First-principles data

With DFT (r2SCAN), we obtain for orthorhombic Ga<sub>2</sub>Ba<sub>2</sub>O<sub>5</sub> (space group Pbca) a magnetic moment of 0.00 μ_B/atom.
Calculations on hexagonal W<sub>17</sub>ZrSe<sub>36</sub> (space group P-6m2) with r2SCAN+rVV10 yield a magnetic moment of 0.00 μ_B/atom.
With r2SCAN+rVV10, we obtain for monoclinic W<sub>4</sub>Gd<sub>2</sub>O<sub>15</sub> (space group P2<sub>1</sub>/c) (remark: the magnetic order is undecided) a magnetic moment of 0.00 μ_B/atom.
With r2SCAN+rVV10, we obtain for tetragonal Ga<sub>2</sub>AgAsSe<sub>2</sub> (space group I-4m2) a magnetic moment of 0.00 μ_B/atom.
Calculations on ZnBe2Se3 (space group Cc) with DFT (r2SCAN) yield a magnetic moment of 0.00 μ_B/atom.
Calculations on monoclinic Bi<sub>8</sub>Ga<sub>15</sub>MnP<sub>8</sub> (space group C2) with r2SCAN+rVV10 yield a magnetic moment of 0.13 μ_B/atom.
With DFT (r2SCAN), we obtain for Y20Si11Sb (space group Amm2) a magnetic moment of 0.00 μ_B/atom.
Calculations on trigonal SnAu<sub>6</sub>La<sub>2</sub> (space group P-3m1) with DFT (r2SCAN) yield a magnetic moment of 0.00 μ_B/atom.
Calculations on tetragonal Pt<sub>8</sub>Fe (space group I4/mmm) with DFT (r2SCAN) yield a magnetic moment of 0.66 μ_B/atom.
Calculations on cubic SnPtTe (space group P2<sub>1</sub>3) with r2SCAN+rVV10 yield a magnetic moment of 0.00 μ_B/atom.
With HSE06+D3, we obtain for triclinic ordered Sb<sub>2</sub>Te<sub>0.75</sub>S<sub>2.25</sub> (space group P-1) a magnetic moment of 0.00 μ_B/atom.
With r2SCAN+U, we obtain for Sr9Ni7O21 (space group R-3c) (remark: the magnetic order is undecided) a magnetic moment of 0.00 μ_B/atom.
Calculations on tetragonal Ti<sub>2</sub>Si (space group I4/mcm) with DFT (LDA) yield a magnetic moment of 0.00 μ_B/atom.
Calculations on CaBe8Cd7Sn16P32 (space group P-4) with r2SCANh yield a magnetic moment of 0.00 μ_B/atom.
Calculations on pyrite-type MgSe<sub>2</sub> (space group Pa-3) with r2SCAN+rVV10 yield a magnetic moment of 0.00 μ_B/atom.
With r2SCAN+rVV10, we obtain for trigonal Cd<sub>2</sub>BaCl<sub>6</sub> (space group P-31m) a magnetic moment of 0.00 μ_B/atom.